Formula & Symmetry & Functional & Result & expt. \\
\hline
ZrPd7Al2 & I4/mmm & DFT-r2SCAN & modulus of the aluminum nuclear quadrupole coupling e²Qq/h 0.992 MHz; position of the highest-frequency peak in the aluminum NQR spectrum 0.297 MHz & - \\
Rb2U2TiSe6 & C2/m & r2SCAN+rVV10 & volume 31 Å³/atom & - \\
Ni3Pt4Al & I4/mmm & DFT-r2SCAN & elastic shear modulus 91.9 GPa; Young modulus 242 GPa; ν 0.32; mass density 15.3 g/cm3; incompressibility K 222 GPa; universal elastic anisotropy index 0.63 & - \\
OsC3O3Cl2 & C2/m & r2SCAN+rVV10 & energy separation ΔE to the next valence band 0.05 eV & - \\
Y4AuTeS2 & P2/m & DFT-r2SCAN & N(E_F) 0.48 per eV per atom & - \\
Zn3MnF8 & Cm & DFT-HSE06 & largest absolute integrated magnetization in any Mn atomic sphere 4.12 μ_B & - \\
TbLuCu2O2Se2 & P4mm & r2SCAN shifted to the HSE06 gap & ordinary refractive index at 589 nm 2.86; index of refraction for c-polarized light (589 nm) 2.70 & - \\
C17H15BrO4 & P-1 & r2SCAN+rVV10 & m_e* at 3° from b 6.5 m_0; electron effective mass at 3° from the normal to the bc plane 17 m_0 & - \\
MgBr2·6H2O & C2/m & r2SCAN+rVV10 & minimum O–H interatomic distance 0.97 Å; minimum Mg–O interatomic distance 2.06 Å; minimum H–Br interatomic distance 2.29 Å & - \\
CaMg2Pd2As2 & R-3m & DFT-r2SCAN & real permittivity ε′ at 633 nm 2.7; imaginary part of the dielectric constant at a wavelength of 633 nm 11 & - \\
RbTlFe2Cl8 & C2/m & r2SCAN+U+rVV10 & V_zz at the Rb nucleus -4.42 ×10²¹ V/m²; η_Q(Rb) 0.54; modulus of the rubidium nuclear quadrupole coupling e²Qq/h 14.3 MHz; position of the highest-frequency peak in the rubidium NQR spectrum 7.48 MHz; V_zz at the Tl nucleus -10.1 ×10²¹ V/m²; η_Q(Tl) 0.46 & - \\
La3O2F5 & Pnma & DFT-r2SCAN & V_zz at the O nucleus 0.67 ×10²¹ V/m²; η_Q(O) 0.85; modulus of the oxygen nuclear quadrupole coupling e²Qq/h 0.416 MHz; position of the highest-frequency peak in the oxygen NQR spectrum 0.113 MHz & - \\
Na7O2At3 & I4/mmm & DFT-r2SCAN & calculated energy gap 2.2 eV & - \\
TiPdIn2 & P4/mmm & DFT-r2SCAN & minimum Pd–In interatomic distance 2.82 Å; minimum Ti–In interatomic distance 2.98 Å & - \\
Li3Nd2(BO3)3 & P2_1/c & DFT-r2SCAN & average Bader charge of Li 0.90 e; average Bader charge of Nd 2.29 e; average Bader charge of B 2.40 e; average Bader charge of O -1.61 e & - \\
LaGd3O4Br4 & Amm2 & r2SCAN+rVV10 & number of 4f electrons per gadolinium atom in filled states 7.1; normalized first moment of the occupied Gd 4f projected density of states about the VBM -2.68 eV; number of 2p electrons per oxygen atom in filled states 4.8; normalized first moment of the occupied O 2p projected density of states about the VBM -1.84 eV; number of 4p electrons per bromine atom in filled states 5.4; normalized first moment of the occupied Br 4p projected density of states about the VBM -1.49 eV & - \\
Cr4GaC2As & P-6m2 & DFT-r2SCAN & real permittivity ε′ at 633 nm 6.4; imaginary part of the dielectric constant at a wavelength of 633 nm 26 & - \\
Mo3Rh4 & Immm & DFT-r2SCAN & formation enthalpy -0.2 eV atom⁻¹ & - \\
BaYPdTe3 & Cmcm & r2SCAN+rVV10 & Bader volume averaged over Ba sites 27.6 Å^3; Bader volume averaged over Y sites 16.0 Å^3; Bader volume averaged over Pd sites 22.5 Å^3; Bader volume averaged over Te sites 39.3 Å^3 & - \\
K2PmSmSe4 & P2/m & r2SCAN+rVV10 & energy separation ΔE to the next valence band 0.00 eV & - \\
P & Imma & DFT-r2SCAN & bare plasma frequency ω_pl 4.09 eV; root-mean-square Fermi velocity 11.8 ×10⁵ m/s; electrical resistivity times electron MFP 37.5 ×10⁻¹⁶ Ω m²; min. plasma freq. 2.15 eV; largest principal plasma frequency 5.93 eV; ρλ product along the best axis 19.4 ×10⁻¹⁶ Ω m² & - \\
C14H10BrF3O4 & P-1 & r2SCAN+rVV10 & number of 4p electrons per bromine atom in filled states 5.1; normalized first moment of the occupied Br 4p projected density of states about the VBM -1.18 eV; number of 2p electrons per fluorine atom in filled states 5.2; normalized first moment of the occupied F 2p projected density of states about the VBM -6.13 eV & - \\
Ho4Si2O7S3 & I41/amd & DFT-r2SCAN & conduction-band density-of-states effective mass 1.5 m_0; effective density of states in the conduction band at room temperature 4.6e+19 cm⁻³; ΔE to next CB 0.21 eV; effective hole mass 2.3 m_0; valence band DOS mass 1.7 m_0; N_v at room temperature 5.7e+19 cm⁻³ & - \\
Pd2AgGa8 & C2/m & DFT-r2SCAN & bare plasma frequency ω_pl 5.11 eV; root-mean-square Fermi velocity 8.30 ×10⁵ m/s; electrical resistivity times electron MFP 16.8 ×10⁻¹⁶ Ω m²; min. plasma freq. 3.92 eV; largest principal plasma frequency 5.75 eV; ρλ product along the best axis 13.6 ×10⁻¹⁶ Ω m² & - \\
CsCr3S3 & P6_3/m & DFT-r2SCAN & m_h* (∥ c) 3.3 m_0 & - \\
MoSiP3O11 & R-3c & r2SCAN+U & number of 2p electrons per oxygen atom in filled states 5.0; normalized first moment of the occupied O 2p projected density of states about the VBM -4.59 eV & - \\
NaSbO3 & Fd-3m & DFT-HSE06 & calculated energy gap 3.5 eV & NaSbO3 (ilmenite, R-3): band gap 3.6 eV \\
SrFeF5 & Immm & r2SCAN+U & conduction-band density-of-states effective mass 38 m_0; effective density of states in the conduction band at room temperature 5.8e+21 cm⁻³; energy distance to the next-lowest conduction band with the same spin orientation 0.11 eV; effective hole mass 2.5 m_0; valence band DOS mass 10 m_0; N_v at room temperature 8.3e+20 cm⁻³ & - \\
MgIrNbO6 & P4_2nm & DFT-r2SCAN & formation enthalpy -2.1 eV atom⁻¹ & - \\
TiMo7 & R-3m & DFT-r2SCAN & C_abs/V of a small sphere in water (400–700 nm) 9.9 μm²/μm³; C_abs/V of a small sphere in water (700–1350 nm) 3.7 μm²/μm³ & - \\
HfCrAl & Imma & DFT-r2SCAN & orbital-resolved DOS at E_F for Hf 5d (eV⁻¹ per Hf atom) 1.31; orbital-resolved DOS at E_F for Cr 3d (eV⁻¹ per Cr atom) 0.67; orbital-resolved DOS at E_F for Al 3p (eV⁻¹ per Al atom) 0.26 & - \\
C2H12N6O8S2Zn & I-42d & r2SCAN+rVV10 & number of 2p electrons per nitrogen atom in filled states 4.2; normalized first moment of the occupied N 2p projected density of states about the VBM -4.76 eV; number of 1s electrons per hydrogen atom in filled states 0.5; normalized first moment of the occupied H 1s projected density of states about the VBM -7.23 eV; number of 3p electrons per sulfur atom in filled states 1.2; normalized first moment of the occupied S 3p projected density of states about the VBM -6.19 eV & - \\